Relaxed structures from a DFT study of Cu substituting for Ni at the coincidence interface of Si-terminated NiSi2(111) with N-terminated TiN(111)

They can include metastable forms and reference structures, such as a clean host or a free molecule. Learned potentials proposed many of the starting structures, and made any amorphous part.

A periodic cell (CuN48Ni35Si72Ti36), relaxed in r2SCAN with the first 45 atoms held:
192
Lattice="9.52 3.2978 0 -7.616 6.5957 0 -0.0159 -0.3525 24.9285" pbc="T T T"
Ti 0.306 1.656 19.233
Ti 2.287 3.661 19.218
Ti -0.454 4.377 19.205
Ti -3.348 4.911 19.335
Ti -6.318 5.461 19.349
Ti 3.211 0.944 19.36
Ti -2.504 2.222 19.355
Ti 8.033 2.756 19.421
Ti 5.094 3.204 19.421
Ti 4.212 5.913 19.357
Ti 1.45 6.527 19.365
Ti -1.447 7.036 19.392
N 1.895 2.041 20.399
N -0.888 2.814 20.391
N 1.159 4.834 20.39
N 4.813 1.485 20.456
N 6.697 3.858 20.46
N -1.688 5.34 20.525
N 0.177 7.631 20.457
N 0.099 0.089 20.561
N -3.789 3.319 20.61
N 3.753 4.257 20.557
N -4.71 5.871 20.609
N 3.059 7.093 20.62
Si -4.98 4.329 21.495
Si 1.004 1.163 21.707
Si -1.187 4.036 21.697
Si 2.369 4.491 21.696
Si 6.536 4.207 22.139
Si 0.58 7.601 22.135
Si -3.011 7.752 22.138
Ni -3.132 3.182 22.677
Ni -4.908 6.486 22.681
Ni 2.627 6.594 22.68
Ni 0.74 3.223 22.897
Ni 8.427 3.162 22.915
Ni 4.562 3.312 22.918
Ni -1.251 6.493 22.939
Si -1.142 2.089 23.432
Si 2.664 2.154 23.442
Si 0.696 5.419 23.445
Si 6.453 2.124 23.494
Si -3.08 5.336 23.52
Si 4.481 5.473 23.521
Si 2.723 8.744 23.526
Si -3.083 3.568 0.056
Si -4.923 6.849 0.059
Si 2.669 6.918 0.06
Si 0.765 3.575 0.18
Si 4.54 3.628 0.197
Si 8.427 3.585 0.194
Si -1.171 6.829 0.21
Ni 2.679 2.432 0.913
Ni -1.181 2.495 0.903
Ni 6.469 2.482 0.903
Ni 0.793 5.803 0.903
Ni -3.074 5.736 0.965
Ni 4.549 5.825 0.957
Ni 2.704 9.083 0.959
Si 0.749 1.395 1.669
Si -4.96 4.687 1.745
Si -1.131 4.683 1.664
Si 2.664 4.663 1.652
Si 6.456 4.689 1.671
Si -3.045 7.952 1.692
Si 0.775 7.987 1.672
Si -1.155 2.49 3.235
Si 2.674 2.466 3.246
Si 6.472 2.481 3.249
Si 0.772 5.781 3.229
Si -3.073 5.769 3.275
Si 4.574 5.809 3.263
Si 2.667 9.089 3.265
Ni 0.741 1.404 3.994
Ni -1.132 4.69 3.982
Ni 2.68 4.666 3.961
Ni 6.477 4.684 3.995
Ni -3.041 7.963 4.034
Ni 0.759 7.972 3.995
Ni -4.974 4.701 4.08
Si -3.037 3.584 4.768
Si 0.761 3.589 4.772
Si 4.595 3.591 4.78
Si 8.375 3.588 4.783
Si -4.997 6.918 4.834
Si -1.134 6.856 4.809
Si 2.652 6.859 4.792
Si 2.702 4.676 6.303
Si 0.75 7.948 6.336
Si 0.654 1.455 6.445
Si -1.145 4.626 6.385
Si -5.007 4.733 6.391
Si 6.547 4.73 6.409
Si -3.058 7.99 6.371
Ni 8.358 3.5 7.045
Ni -3.108 3.642 7.01
Ni 0.816 3.655 7.025
Ni 4.608 3.593 7.059
Ni 2.647 6.84 7.09
Ni -1.144 6.858 7.112
Ni -5.013 6.956 7.138
Si -3.092 5.834 7.826
Si 6.455 2.479 7.888
Si 2.692 2.578 7.932
Si 0.739 5.774 7.93
Si 4.575 5.766 7.864
Si 2.632 9.043 7.896
Ni -1.124 2.468 8.322
Si 0.717 3.578 9.327
Si -3.015 3.668 9.264
Si 8.322 3.553 9.381
Si 4.609 3.617 9.506
Si 2.598 6.748 9.487
Si -1.223 6.928 9.507
Si -5.124 7.098 9.545
Ni 6.475 2.463 10.144
Ni 4.658 5.796 10.139
Ni -3.158 5.957 10.069
Ni 0.461 1.525 10.212
Ni 2.689 2.73 10.224
Ni 2.536 8.922 10.179
Cu 0.6 5.671 10.321
Si -4.914 4.707 10.505
Si -1.419 2.632 10.723
Si 4.56 1.539 11.208
Si 0.522 7.867 11.26
Si 6.49 4.297 11.418
Si -1.52 4.989 11.351
Si 2.316 3.768 12.214
Si 0.412 1.593 12.334
Si -6.22 5.455 12.338
Si 4.301 6.028 12.287
N 4.766 1.563 12.995
N 0.2 7.669 13.018
N 6.692 3.844 13.124
N 3.774 4.451 13.072
N -1.777 5.335 13.054
N 3.075 7.134 13.107
N 0.238 -0.006 13.152
N 1.901 2.217 13.155
N -0.766 2.551 13.249
N 1.162 4.785 13.152
N -3.843 3.174 13.269
N -4.802 5.96 13.261
Ti -0.183 5.967 14.136
Ti -3.094 6.498 14.14
Ti 6.42 2.08 14.172
Ti -2.161 3.709 14.224
Ti 3.63 2.633 14.347
Ti -1.275 0.981 14.37
Ti 0.684 3.28 14.45
Ti 5.471 4.809 14.407
Ti 1.615 8.181 14.387
Ti 1.729 0.525 14.53
Ti -4.943 4.349 14.511
Ti 2.592 5.473 14.456
N -0.573 4.355 15.535
N -1.488 7.06 15.459
N 3.328 1.014 15.586
N 0.38 1.576 15.632
N -2.477 2.109 15.585
N 7.986 2.663 15.577
N 5.165 3.179 15.577
N 2.328 3.776 15.603
N -3.357 4.873 15.563
N 1.327 6.556 15.576
N -6.276 5.443 15.655
N 4.198 5.966 15.656
Ti -1.82 5.431 16.745
Ti 4.847 1.557 16.819
Ti 2.012 2.132 16.84
Ti -0.882 2.663 16.817
Ti 1.034 4.915 16.805
Ti 0.104 7.635 16.821
Ti 0.085 -0.076 16.868
Ti -3.739 3.205 16.852
Ti 6.722 3.752 16.851
Ti 3.896 4.335 16.86
Ti -4.63 5.971 16.851
Ti 2.943 7.107 16.879
N 0.712 3.238 17.99
N -2.14 3.81 18.036
N 1.661 0.47 18.062
N -1.248 1.038 18.078
N 6.433 2.119 18.136
N 3.611 2.621 18.079
N -4.985 4.332 18.105
N 5.47 4.852 18.113
N 2.641 5.425 18.062
N -0.206 6.021 18.056
N -3.049 6.522 18.091
N 1.653 8.194 18.112

A periodic cell (CuN48Ni35Si72Ti36), relaxed in r2SCAN with the first 45 atoms held:
192
Lattice="9.52 3.2978 0 -7.616 6.5957 0 -0.0159 -0.3525 24.9285" pbc="T T T"
Ti 0.306 1.656 19.233
Ti 2.287 3.661 19.218
Ti -0.454 4.377 19.205
Ti -3.348 4.911 19.335
Ti -6.318 5.461 19.349
Ti 3.211 0.944 19.36
Ti -2.504 2.222 19.355
Ti 8.033 2.756 19.421
Ti 5.094 3.204 19.421
Ti 4.212 5.913 19.357
Ti 1.45 6.527 19.365
Ti -1.447 7.036 19.392
N 1.895 2.041 20.399
N -0.888 2.814 20.391
N 1.159 4.834 20.39
N 4.813 1.485 20.456
N 6.697 3.858 20.46
N -1.688 5.34 20.525
N 0.177 7.631 20.457
N 0.099 0.089 20.561
N -3.789 3.319 20.61
N 3.753 4.257 20.557
N -4.71 5.871 20.609
N 3.059 7.093 20.62
Si -4.98 4.329 21.495
Si 1.004 1.163 21.707
Si -1.187 4.036 21.697
Si 2.369 4.491 21.696
Si 6.536 4.207 22.139
Si 0.58 7.601 22.135
Si -3.011 7.752 22.138
Ni -3.132 3.182 22.677
Ni -4.908 6.486 22.681
Ni 2.627 6.594 22.68
Ni 0.74 3.223 22.897
Ni 8.427 3.162 22.915
Ni 4.562 3.312 22.918
Ni -1.251 6.493 22.939
Si -1.142 2.089 23.432
Si 2.664 2.154 23.442
Si 0.696 5.419 23.445
Si 6.453 2.124 23.494
Si -3.08 5.336 23.52
Si 4.481 5.473 23.521
Si 2.723 8.744 23.526
Si -3.083 3.566 0.056
Si -4.923 6.848 0.059
Si 2.669 6.916 0.059
Si 0.764 3.573 0.18
Si 4.54 3.626 0.197
Si 8.427 3.583 0.193
Si -1.17 6.827 0.209
Ni 2.678 2.431 0.912
Ni -1.182 2.492 0.902
Ni 6.469 2.479 0.903
Ni 0.793 5.801 0.903
Ni -3.074 5.734 0.963
Ni 4.547 5.823 0.956
Ni 2.704 9.08 0.958
Si 0.749 1.391 1.668
Si -4.96 4.685 1.744
Si -1.131 4.68 1.661
Si 2.664 4.661 1.653
Si 6.455 4.687 1.668
Si -3.046 7.95 1.689
Si 0.775 7.985 1.671
Si -1.155 2.484 3.234
Si 2.673 2.461 3.244
Si 6.473 2.476 3.247
Si 0.773 5.776 3.228
Si -3.071 5.765 3.272
Si 4.574 5.805 3.262
Si 2.67 9.082 3.264
Ni 0.742 1.396 3.992
Ni -1.131 4.685 3.977
Ni 2.68 4.661 3.964
Ni 6.475 4.679 3.99
Ni -3.042 7.96 4.028
Ni 0.761 7.967 3.993
Ni -4.97 4.696 4.079
Si -3.033 3.578 4.768
Si 0.761 3.581 4.77
Si 4.596 3.586 4.779
Si 8.374 3.583 4.779
Si -4.995 6.912 4.832
Si -1.134 6.852 4.802
Si 2.655 6.855 4.79
Si 2.697 4.672 6.309
Si 0.754 7.936 6.335
Si 0.657 1.444 6.443
Si -1.138 4.626 6.381
Si -4.998 4.722 6.389
Si 6.541 4.718 6.401
Si -3.055 7.984 6.364
Ni 8.355 3.492 7.037
Ni -3.097 3.63 7.012
Ni 0.812 3.643 7.021
Ni 4.605 3.584 7.057
Ni 2.654 6.833 7.086
Ni -5.004 6.947 7.135
Ni -1.144 6.854 7.101
Si -3.078 5.823 7.828
Si 6.451 2.463 7.887
Si 2.688 2.574 7.927
Si 0.741 5.776 7.937
Si 4.576 5.759 7.866
Si 2.636 9.028 7.883
Ni -1.095 2.446 8.374
Si 0.727 3.647 9.325
Si -3.014 3.664 9.263
Si 8.308 3.509 9.355
Si 4.617 3.606 9.502
Si 2.576 6.733 9.5
Si -1.186 6.894 9.508
Si -5.039 7.07 9.52
Ni 6.472 2.441 10.143
Ni 4.664 5.784 10.139
Ni -3.129 5.925 10.071
Cu 0.526 1.496 10.199
Ni 2.689 2.724 10.215
Ni 0.592 5.723 10.226
Ni 2.554 8.93 10.164
Si -4.912 4.694 10.502
Si -1.436 2.636 10.727
Si 4.57 1.523 11.202
Si 0.528 7.812 11.249
Si -1.422 4.998 11.337
Si 6.508 4.274 11.419
Si 2.311 3.774 12.208
Si -6.222 5.457 12.331
Si 4.302 6.03 12.285
Si 0.39 1.607 12.376
N 4.764 1.561 12.992
N -1.765 5.331 13.043
N 0.205 7.671 13.018
N 6.694 3.842 13.129
N 3.772 4.451 13.068
N 3.075 7.137 13.105
N 0.235 -0.002 13.151
N 1.895 2.221 13.153
N 1.162 4.785 13.157
N -0.775 2.56 13.272
N -3.844 3.174 13.269
N -4.805 5.962 13.259
Ti -0.183 5.969 14.13
Ti -3.091 6.495 14.13
Ti 6.42 2.078 14.171
Ti -2.164 3.716 14.222
Ti 3.63 2.632 14.344
Ti -1.282 0.981 14.386
Ti 5.47 4.81 14.406
Ti 1.614 8.182 14.385
Ti 1.729 0.524 14.531
Ti 0.689 3.288 14.464
Ti -4.944 4.351 14.51
Ti 2.594 5.476 14.456
N -0.572 4.358 15.539
N -1.488 7.06 15.456
N 3.329 1.014 15.584
N 0.38 1.576 15.636
N -2.48 2.112 15.589
N 7.984 2.661 15.579
N 5.164 3.179 15.576
N 2.331 3.777 15.605
N -3.357 4.875 15.561
N 1.327 6.556 15.577
N -6.276 5.443 15.655
N 4.198 5.968 15.656
Ti -1.819 5.433 16.744
Ti 4.847 1.557 16.818
Ti 2.011 2.131 16.842
Ti -0.883 2.664 16.82
Ti 1.036 4.917 16.809
Ti 0.105 7.636 16.821
Ti 0.086 -0.076 16.87
Ti -3.738 3.205 16.851
Ti 6.719 3.752 16.855
Ti 3.895 4.334 16.859
Ti -4.629 5.972 16.85
Ti 2.945 7.108 16.88
N 0.713 3.239 17.991
N -2.141 3.811 18.037
N 1.662 0.47 18.062
N -1.249 1.038 18.079
N 6.432 2.119 18.136
N 3.612 2.621 18.079
N -4.984 4.332 18.105
N 5.469 4.853 18.113
N 2.643 5.426 18.062
N -0.206 6.021 18.056
N -3.049 6.522 18.091
N 1.653 8.194 18.113

A periodic cell (CuN48Ni35Si72Ti36), relaxed in r2SCAN with the first 45 atoms held:
192
Lattice="9.52 3.2978 0 -7.616 6.5957 0 -0.0159 -0.3525 24.9285" pbc="T T T"
Ti 0.306 1.656 19.233
Ti 2.287 3.661 19.218
Ti -0.454 4.377 19.205
Ti -3.348 4.911 19.335
Ti -6.318 5.461 19.349
Ti 3.211 0.944 19.36
Ti -2.504 2.222 19.355
Ti 8.033 2.756 19.421
Ti 5.094 3.204 19.421
Ti 4.212 5.913 19.357
Ti 1.45 6.527 19.365
Ti -1.447 7.036 19.392
N 1.895 2.041 20.399
N -0.888 2.814 20.391
N 1.159 4.834 20.39
N 4.813 1.485 20.456
N 6.697 3.858 20.46
N -1.688 5.34 20.525
N 0.177 7.631 20.457
N 0.099 0.089 20.561
N -3.789 3.319 20.61
N 3.753 4.257 20.557
N -4.71 5.871 20.609
N 3.059 7.093 20.62
Si -4.98 4.329 21.495
Si 1.004 1.163 21.707
Si -1.187 4.036 21.697
Si 2.369 4.491 21.696
Si 6.536 4.207 22.139
Si 0.58 7.601 22.135
Si -3.011 7.752 22.138
Ni -3.132 3.182 22.677
Ni -4.908 6.486 22.681
Ni 2.627 6.594 22.68
Ni 0.74 3.223 22.897
Ni 8.427 3.162 22.915
Ni 4.562 3.312 22.918
Ni -1.251 6.493 22.939
Si -1.142 2.089 23.432
Si 2.664 2.154 23.442
Si 0.696 5.419 23.445
Si 6.453 2.124 23.494
Si -3.08 5.336 23.52
Si 4.481 5.473 23.521
Si 2.723 8.744 23.526
Si -3.084 3.565 0.055
Si -4.924 6.846 0.059
Si 2.668 6.915 0.059
Si 0.763 3.572 0.179
Si 4.539 3.626 0.197
Si 8.426 3.581 0.193
Si -1.172 6.826 0.21
Ni 2.677 2.43 0.91
Ni -1.183 2.491 0.901
Ni 6.468 2.479 0.903
Ni 0.791 5.8 0.903
Ni -3.075 5.731 0.963
Ni 4.547 5.822 0.957
Ni 2.703 9.078 0.956
Si 0.748 1.389 1.667
Si -4.962 4.684 1.745
Si -1.133 4.678 1.663
Si 2.663 4.66 1.651
Si 6.455 4.686 1.671
Si -3.047 7.948 1.686
Si 0.773 7.984 1.67
Si -1.157 2.482 3.233
Si 2.67 2.46 3.242
Si 6.469 2.475 3.247
Si 0.769 5.774 3.228
Si -3.073 5.76 3.272
Si 4.572 5.804 3.263
Si 2.665 9.08 3.262
Ni 0.739 1.393 3.989
Ni -1.133 4.681 3.981
Ni 2.677 4.66 3.96
Ni 6.476 4.679 3.995
Ni -3.047 7.956 4.021
Ni 0.756 7.965 3.991
Ni -4.975 4.696 4.081
Si -3.039 3.577 4.77
Si 0.759 3.578 4.768
Si 4.593 3.582 4.773
Si 8.372 3.58 4.781
Si -4.998 6.911 4.833
Si -1.139 6.85 4.798
Si 2.65 6.853 4.79
Si 2.693 4.671 6.303
Si 0.745 7.931 6.334
Si 0.647 1.438 6.433
Si -1.147 4.616 6.386
Si -5.01 4.723 6.391
Si 6.548 4.724 6.411
Si -3.056 7.978 6.357
Ni 8.355 3.483 7.043
Ni -3.113 3.635 7.014
Ni 0.809 3.637 7.022
Ni 4.608 3.581 7.046
Ni -1.153 6.846 7.095
Ni 2.643 6.831 7.088
Ni -5.013 6.951 7.14
Si -3.088 5.824 7.829
Si 6.459 2.456 7.882
Si 2.68 2.573 7.903
Si 0.732 5.768 7.934
Si 4.564 5.758 7.859
Si 2.624 9.02 7.892
Ni -1.147 2.444 8.316
Si 0.622 3.614 9.323
Si -3.023 3.659 9.272
Si 8.318 3.538 9.385
Si 4.641 3.605 9.464
Si 2.55 6.712 9.511
Si -1.201 6.887 9.494
Si -5.157 7.029 9.519
Ni 6.476 2.438 10.14
Ni 4.645 5.77 10.136
Ni -3.169 5.947 10.073
Ni 0.468 1.531 10.201
Ni 0.562 5.698 10.218
Ni 2.528 8.908 10.177
Cu 2.658 2.755 10.261
Si -4.928 4.676 10.501
Si -1.427 2.623 10.73
Si 4.632 1.48 11.22
Si 0.523 7.794 11.247
Si -1.455 5.002 11.33
Si 6.493 4.278 11.415
Si 0.413 1.593 12.33
Si 2.289 3.814 12.253
Si -6.22 5.452 12.335
Si 4.301 6.029 12.287
N 4.771 1.56 13
N -1.768 5.333 13.042
N 0.201 7.666 13.02
N 0.241 -0.004 13.149
N 1.901 2.232 13.147
N 6.69 3.841 13.124
N 3.769 4.456 13.079
N 3.074 7.133 13.111
N -0.764 2.552 13.245
N 1.148 4.804 13.184
N -3.844 3.174 13.267
N -4.803 5.961 13.259
Ti -0.19 5.969 14.142
Ti -3.093 6.491 14.14
Ti 6.425 2.081 14.177
Ti -2.162 3.714 14.216
Ti 3.632 2.631 14.345
Ti -1.275 0.983 14.368
Ti 5.473 4.81 14.408
Ti 1.614 8.182 14.385
Ti 1.73 0.524 14.53
Ti 0.68 3.275 14.461
Ti -4.943 4.351 14.51
Ti 2.595 5.48 14.472
N -0.574 4.356 15.539
N -1.488 7.061 15.463
N 3.329 1.014 15.585
N 0.379 1.575 15.632
N -2.477 2.111 15.583
N 7.986 2.664 15.577
N 5.165 3.18 15.577
N 2.329 3.776 15.606
N -3.355 4.873 15.561
N 1.327 6.56 15.583
N -6.275 5.444 15.654
N 4.201 5.969 15.66
Ti -1.819 5.431 16.746
Ti 4.848 1.558 16.819
Ti 2.012 2.132 16.84
Ti -0.884 2.663 16.817
Ti 1.034 4.916 16.81
Ti -4.628 5.972 16.849
Ti 0.105 7.637 16.825
Ti 0.085 -0.074 16.866
Ti -3.737 3.207 16.85
Ti 6.722 3.752 16.851
Ti 3.897 4.334 16.861
Ti 2.946 7.111 16.884
N 0.712 3.237 17.99
N -2.14 3.81 18.037
N 1.662 0.47 18.062
N -1.248 1.038 18.079
N 6.432 2.12 18.137
N 3.611 2.621 18.079
N -4.982 4.333 18.106
N 5.471 4.853 18.113
N 2.642 5.426 18.062
N -0.206 6.022 18.058
N -3.049 6.522 18.091
N 1.653 8.195 18.113

A periodic cell (CuN48Ni35Si72Ti36), relaxed in r2SCAN with the first 45 atoms held:
192
Lattice="9.52 3.2978 0 -7.616 6.5957 0 -0.0159 -0.3525 24.9285" pbc="T T T"
Ti 0.306 1.656 19.233
Ti 2.287 3.661 19.218
Ti -0.454 4.377 19.205
Ti -3.348 4.911 19.335
Ti -6.318 5.461 19.349
Ti 3.211 0.944 19.36
Ti -2.504 2.222 19.355
Ti 8.033 2.756 19.421
Ti 5.094 3.204 19.421
Ti 4.212 5.913 19.357
Ti 1.45 6.527 19.365
Ti -1.447 7.036 19.392
N 1.895 2.041 20.399
N -0.888 2.814 20.391
N 1.159 4.834 20.39
N 4.813 1.485 20.456
N 6.697 3.858 20.46
N -1.688 5.34 20.525
N 0.177 7.631 20.457
N 0.099 0.089 20.561
N -3.789 3.319 20.61
N 3.753 4.257 20.557
N -4.71 5.871 20.609
N 3.059 7.093 20.62
Si -4.98 4.329 21.495
Si 1.004 1.163 21.707
Si -1.187 4.036 21.697
Si 2.369 4.491 21.696
Si 6.536 4.207 22.139
Si 0.58 7.601 22.135
Si -3.011 7.752 22.138
Ni -3.132 3.182 22.677
Ni -4.908 6.486 22.681
Ni 2.627 6.594 22.68
Ni 0.74 3.223 22.897
Ni 8.427 3.162 22.915
Ni 4.562 3.312 22.918
Ni -1.251 6.493 22.939
Si -1.142 2.089 23.432
Si 2.664 2.154 23.442
Si 0.696 5.419 23.445
Si 6.453 2.124 23.494
Si -3.08 5.336 23.52
Si 4.481 5.473 23.521
Si 2.723 8.744 23.526
Si -3.09 3.572 0.055
Si -4.929 6.854 0.058
Si 2.662 6.922 0.059
Si 0.756 3.581 0.179
Si 4.532 3.634 0.196
Si 8.419 3.59 0.192
Si -1.178 6.834 0.21
Ni 2.67 2.439 0.909
Ni -1.19 2.5 0.901
Ni 6.46 2.487 0.903
Ni 0.784 5.808 0.904
Ni -3.081 5.741 0.963
Ni 4.54 5.83 0.956
Ni 2.696 9.088 0.955
Si 0.741 1.4 1.665
Si -4.969 4.694 1.742
Si -1.14 4.688 1.663
Si 2.655 4.669 1.651
Si 6.446 4.696 1.668
Si -3.055 7.958 1.688
Si 0.766 7.993 1.668
Si -1.169 2.498 3.232
Si 2.658 2.476 3.24
Si 6.456 2.491 3.247
Si 0.757 5.789 3.229
Si -3.084 5.777 3.272
Si 4.559 5.819 3.26
Si 2.655 9.096 3.26
Ni 0.728 1.411 3.986
Ni -1.146 4.697 3.983
Ni 2.665 4.675 3.962
Ni 6.46 4.696 3.991
Ni -3.061 7.974 4.026
Ni 0.744 7.982 3.987
Ni -4.986 4.712 4.075
Si -3.052 3.595 4.768
Si 0.747 3.595 4.77
Si 4.579 3.601 4.776
Si 8.359 3.599 4.77
Si -5.012 6.927 4.833
Si -1.152 6.868 4.794
Si 2.638 6.871 4.785
Si 2.675 4.69 6.306
Si 0.725 7.956 6.327
Si 0.635 1.469 6.431
Si -1.161 4.636 6.39
Si -5.02 4.742 6.384
Si 6.519 4.746 6.4
Si -3.083 8.003 6.362
Ni 8.33 3.518 7.028
Ni -3.127 3.656 7.014
Ni 0.795 3.661 7.025
Ni 4.586 3.604 7.054
Ni -1.172 6.873 7.088
Ni 2.628 6.855 7.079
Ni -5.035 6.965 7.142
Si -3.104 5.848 7.824
Si 6.433 2.483 7.88
Si 2.667 2.601 7.93
Si 0.705 5.789 7.924
Si 4.554 5.78 7.859
Si 2.602 9.057 7.857
Ni -1.147 2.502 8.318
Si 0.689 3.646 9.349
Si -3.032 3.692 9.277
Si 8.234 3.664 9.346
Si 4.589 3.642 9.498
Si 2.552 6.724 9.47
Si -1.237 6.935 9.483
Si -5.11 7.151 9.535
Ni 6.455 2.486 10.141
Ni 4.624 5.824 10.134
Ni -3.183 5.977 10.066
Ni 0.454 1.551 10.195
Ni 2.671 2.766 10.223
Ni 0.539 5.752 10.205
Cu 2.406 8.969 10.199
Si -4.954 4.732 10.502
Si -1.425 2.662 10.737
Si 4.561 1.552 11.209
Si -1.464 5.036 11.326
Si 0.427 7.792 11.284
Si 6.483 4.313 11.424
Si 2.31 3.776 12.217
Si 0.423 1.587 12.323
Si 4.302 6.023 12.289
Si -6.176 5.434 12.367
N 4.767 1.566 12.998
N -1.767 5.338 13.044
N 0.184 7.664 13.044
N 0.259 -0.02 13.132
N 6.694 3.844 13.123
N 3.774 4.449 13.075
N 3.076 7.128 13.117
N 1.906 2.216 13.152
N -0.76 2.544 13.236
N 1.161 4.785 13.161
N -3.842 3.174 13.267
N -4.783 5.959 13.284
Ti -0.184 5.957 14.147
Ti -3.081 6.497 14.141
Ti 6.417 2.085 14.185
Ti -2.155 3.71 14.213
Ti 3.63 2.633 14.348
Ti -1.272 0.98 14.365
Ti 0.686 3.273 14.449
Ti 5.474 4.81 14.409
Ti 1.615 8.178 14.389
Ti 1.733 0.526 14.535
Ti -4.934 4.343 14.524
Ti 2.593 5.471 14.461
N -0.571 4.351 15.534
N -1.486 7.059 15.466
N 3.331 1.013 15.589
N 0.38 1.573 15.63
N -2.473 2.108 15.582
N 7.988 2.662 15.577
N 5.165 3.179 15.58
N 2.329 3.774 15.605
N -3.35 4.871 15.565
N 1.329 6.555 15.58
N -6.274 5.441 15.656
N 4.201 5.963 15.659
Ti -1.819 5.428 16.748
Ti 4.848 1.556 16.822
Ti 2.012 2.131 16.841
Ti -0.879 2.662 16.813
Ti 1.035 4.913 16.805
Ti 0.106 7.635 16.823
Ti 0.087 -0.077 16.867
Ti -3.734 3.203 16.854
Ti 6.724 3.751 16.851
Ti 3.9 4.333 16.861
Ti -4.629 5.97 16.854
Ti 2.945 7.105 16.882
N 0.713 3.237 17.99
N -2.138 3.809 18.037
N 1.662 0.469 18.063
N -1.247 1.038 18.077
N 6.433 2.12 18.137
N 3.611 2.62 18.08
N -4.982 4.33 18.106
N 5.471 4.851 18.114
N 2.642 5.424 18.062
N -0.204 6.02 18.057
N -3.047 6.521 18.092
N 1.654 8.194 18.113
